Simulation summary

Task: estimate the DD-r2SCAN result for Bi on Ge's site next to C on Ge's site in diamond-cubic Ge (Fd-3m) (net spin 0 μB at charge +1 and 1 μB at charge 0) (remark: such values missed their lab check).
Answer: vertical photoionisation energy for electron release from charge state 0 0.68 eV

Q: What does HISS give for a substitutional Cu impurity at the Zr site in monoclinic zirconium dioxide (P2$_{1}$/c) (spin magnetic moments of 2 and 1 μB in charge states +1 and 0, respectively) (remark: the same atoms are lower as another defect; the host also self-traps holes; such values missed their lab check)?
A: The vertical valence-band-to-defect transition energy, initial charge +1 is 2.19 eV.

Task: estimate the r2SCAN meta-GGA result for the Mg–vacancy complex (Mg$_{\mathrm{Si}}$–v$_{\mathrm{O}}$) in alpha-quartz silica (P3$_{2}$21) (μ$_{tot}$(q = 0) = 0 μB, μ$_{tot}$(q = -1) = 1 μB, q = -1 in a metastable atomic configuration) (remark: such energies were too low in their lab check).
Answer: vertical photoionisation energy for electron release from charge state -1 4.87 eV and E$_{em}$ for hole capture at q = -1 (vertical, if radiative) 1.74 eV

Q: What does r2SCAN meta-GGA give for Tc on Al's site in α-Al2O3 (R-3c) (net spin 1 μB at charge -1 and 0 μB at charge -2) (remark: a lower electronic state was found; such energies were too low in their lab check)?
A: The vertical photoionisation energy for electron release from charge state -2 is 2.35 eV and the E$_{em}$ for hole capture at q = -2 (vertical, if radiative) is 4.80 eV.

Task: estimate the HSE06 hybrid DFT result for vanadium (V, which isn't a vacancy) on Zn's site in wurtzite ZnO (P63mc) (net spin 1 μB at charge +2 and 2 μB at charge +1) (remark: such energies were too low in their lab check).
Answer: vertical photoionisation energy for electron release from charge state +1 2.25 eV and E$_{em}$ for hole capture at q = +1 (vertical, if radiative) 0.29 eV

Q: What does HSE06 hybrid DFT give for a substitutional Ge impurity at the Hf site in HfZrO$_{4}$ (HZO) (Pc) (spin magnetic moments of 1 and 0 μB in charge states +1 and 0, respectively) (remark: the host also self-traps holes; such energies were too low in their lab check)?
A: The vertical valence-band-to-defect transition energy, initial charge +1 is 2.22 eV.

Task: estimate the DD-r2SCAN result for Cu on La's site in hexagonal La2O3 (P-3m1) (net spin 2 μB at charge +2 and 1 μB at charge +1) (remark: it has rearranged away from the named sites; the same atoms are lower as another defect; the host also self-traps holes; such values missed their lab check).
Answer: vertical valence-band-to-defect transition energy, initial charge +2 2.23 eV

Task: estimate the HISS result for the Ti–H complex (Ti$_{\mathrm{Si}}$–H$_{\mathrm{i}}$) in beta-silicon nitride (μ$_{tot}$(q = 0) = 1 μB, μ$_{tot}$(q = -1) = 0 μB, q = 0 in a metastable atomic configuration) (remark: a lower electronic state was found; such values missed their lab check).
Answer: vertical photoionisation energy for electron release from charge state -1 6.23 eV and E$_{em}$ for hole capture at q = -1 (vertical, if radiative) 0.39 eV

Task: estimate the DD-r2SCAN result for interstitial H next to interstitial O in bixbyite In2O3 (Ia-3) (net spin 1 μB at charge 0 and 0 μB at charge -1) (remark: one charge is never the lowest (negative U); such values missed their lab check).
Answer: vertical photoionisation energy for electron release from charge state -1 2.63 eV

Q: What does HSE06 hybrid DFT give for a substitutional Ni impurity at the Ti site in rutile (titanium dioxide) (spin magnetic moments of 1 and 0 μB in charge states +1 and 0, respectively) (remark: one charge is never the lowest (negative U); the spin is unsure; the same atoms are lower as another defect; depends on the cell's size; the host also self-traps holes; such energies were too low in their lab check)?
A: The vertical valence-band-to-defect transition energy, initial charge +1 is 1.46 eV.

Task: estimate the r2SCAN meta-GGA result for a substitutional Sb impurity at the Zn site in cubic zinc telluride (spin magnetic moments of 1 and 0 μB in charge states 0 and -1, respectively) (remark: such energies were too low in their lab check).
Answer: vertical photoionisation energy for electron release from charge state -1 1.11 eV and E$_{em}$ for hole capture at q = -1 (vertical, if radiative) 0.69 eV

Task: estimate the r2SCAN meta-GGA result for a substitutional Al impurity at the B site in h-boron nitride (spin magnetic moments of 1 and 0 μB in charge states -1 and -2, respectively) (remark: one charge is never the lowest (negative U); such energies were too low in their lab check).
Answer: vertical photoionisation energy for electron release from charge state -2 1.21 eV and E$_{em}$ for hole capture at q = -2 (vertical, if radiative) 3.57 eV